DFT results

| Compound | Case | Functional | Remark | Result |
|---|---|---|---|---|
| clean Cu(111) surface | reaction Ru(dmbd)(CO)3 → Ru(CO)3* + dmbd* (Ru(dmbd)(CO)3 = tricarbonyl(2,3-dimethylbutadiene)ruthenium) at a full inhibitor layer of 3-hexyne (bound by hexyne → C6H9* + ½ H2; 2.7 per nm²), less one molecule per cell,, simulation cell cross-section 1.48 nm² | optB88-vdW//r2SCAN+rVV10 | not checked against measurements; an unconfirmed saddle; the inhibitors move aside, over an unknown barrier | apparent activation energy relative to the separated reactants 0.37 eV; ΔE‡ (from the adsorbed state) 1.39 eV |
| bare C54-phase TiSi$_2$(001) | reaction MoO2Cl2 → MoO2Cl* + Cl* at a full inhibitor layer of 3-hexyne (bound by hexyne → C6H9* + H*; 2.6 per nm²), less one molecule per cell,, simulation cell cross-section 1.57 nm² | rev-vdW-DF2//r2SCAN+rVV10 | not checked against measurements; its electronic state is in doubt; the slab has a lower form | apparent activation energy relative to the separated reactants -3.18 eV; ΔE‡ (from the adsorbed state) 1.22 eV; ΔE$_{rxn}$ (separated reactants → adsorbed products) -3.44 eV |
| bare TiN(100) | reaction RuCp2 → C10H9Ru* + H* (by C-H scission, with the H going to the surface's N; RuCp2 = bis(cyclopentadienyl)ruthenium) at a full inhibitor layer of aniline (bound by aniline → C6H6N* + ½ H2; 4.5 per nm²), less one molecule per cell,, 1.78 nm² cell | optB88-vdW//r2SCAN+rVV10 | not checked against measurements | apparent activation energy relative to the separated reactants 1.09 eV; ΔE‡ (from the adsorbed state) 2.60 eV; change in transition-state energy on inhibition, inhibited minus uninhibited, most favourable site on each surface 0.79 eV; ΔE$_{rxn}$ (separated reactants → adsorbed products) 0.95 eV |
| hydrogenated amorphous silicon carbonitride (SiCN:H) with 39% H (modelled as Si36N22C28H54) | reaction Si-N + CH3OH → Si-OCH3 + H-N of one molecule with one Si-N bond, at one 1.75 Å bond picked for a low transition state, with the attacked Si bonded to 1 H and 3 N, and the leaving N to 3 Si at angles of 113° and 122° to the bond | rev-vdW-DF2 on r2SCAN+rVV10 geometries | barely checked against measurements; the glass is a bond-switching model; probably about 0.2 eV too low, to judge by coupled cluster on molecules; the highest of 2 saddles | TS energy (relative to the isolated molecule and bare glass) 0.34 eV; ΔE‡ relative to the molecule's lowest minimum beside the bond 0.92 eV |